Calculated properties

- Nb1 O4 Rh1, (001) slab, about 13 Å thick, orientation given in the ordered crystal's axes, with selenium in place of the outermost oxygen: HISS+SOC electron affinity (EA) 5.10 eV
- C2 Ge1 Hf4 Zn1 (P6̄m2), Ti atom occupying a Hf lattice site (Ti(Hf)) (site 2 of 2), sublattice concentration 1/16: DFT (r2SCAN) D(E) averaged from about 0.4 eV below to about 0.4 eV above E_F 0.391 states/eV per atom
- Co2 Ni3 (I4/mmm), (110) surface plane, t_film = 3.4 Å: WC D(E) averaged from about 0.2 eV below to about 0.2 eV above E_F 1.446 states/eV per atom, spin polarization ratio near the Fermi energy -76.92 %, largest local spin magnetic moment μ_spin 1.851 μ_B
- Al2 Se5 (C2/m), nanosheet, number of layers: 2: DFT (LDA) ionization energy 5.49 eV
- In3 Zn2 (P4/mbm), (100) surface plane, t_film = 3.6 Å: DFT-PBEsol (remark: doubtful) D(E) averaged from about 0.2 eV below to about 0.2 eV above E_F 0.630 states/eV per atom
- C54 titanium digermanide, (001) surface plane, t_film = 4.4 Å: DFT (LDA) (remark: doubtful: it includes the strain energy of another functional's geometry) surface energy σ 1.69 J/m^2
- Ge4 Ni3 Pd4 Ti1 (P4̄2m): MACE-MPA-0 (machine-learned potential) (remark: without LO-TO splitting) maximum zone-center phonon frequency (no LO-TO splitting) 266 cm-1
- Ca1 Ge1 Sr1 (P4/nmm), Y atom occupying a Ca lattice site (Y(Ca)), sublattice concentration 1/8: MACE-MPA-0 (machine-learned potential) energy of substitution -0.03 eV
- Pd1 Rh4 Ta5 (P4/mmm): DFT (r2SCAN) lattice parameter a 2.842 Å, c-axis length 19.45 Å, ρ 15.04 g/cm3, average nearest-neighbor distance 2.781 Å, closest atom–atom distance 2.768 Å
- Mo4 Ta5 V1 (P4/mmm), (110) surface plane, t_film = 9.0 Å: DFT (r2SCAN) surface energy σ 2.77 J/m^2
- Cs3TaO4 (I-42m), (100) surface, 6.1 Å film: hybrid DFT (HSE06) calculated minimum direct band gap 3.962 eV
- C2 In1 S1 Zr4 (P6̄m2), (112̄0) surface plane, t_film = 8.4 Å: HISS D(E) averaged from about 0.2 eV below to about 0.2 eV above E_F 0.467 states/eV per atom
- RuNi8 (I4/mmm), neutral Ru-on-Ni antisite (next to 11 Ni and 1 Ru), 27-atom cell, Ni-rich: MACE-MPA-0 (machine-learned potential) E_f -0.01 eV
- KTlCu2Cl4 (I222): DFT-PBEsol bulk elastic modulus 15 GPa
- Hg1 I1 Sb1 Te1 (Cm), Ga atom occupying a Hg lattice site (Ga(Hg)), sublattice concentration 1/6: DFT (r2SCAN) lattice parameter a 12.16 Å, b 4.447 Å, c-axis length 5.358 Å, average nearest-neighbor distance at the 2-coordinate dopant site 2.685 Å, ΔV/V (per-atom volumes) -1.215 %
- Mg3 Se1 Te2 (Immm): vdW-DF-cx (remark: doubtful) average electron effective mass 0.24 mₑ